* HfMoN2 (space group P-3m1), -1% biaxial strain in the (10-10) plane: MACE-MPA-0 (machine-learned potential) volume 11 Å³/atom
* Ba2TiNbO6 (space group P4/mmm), at 10 GPa: MACE-MPA-0 (machine-learned potential) volume 13 Å³/atom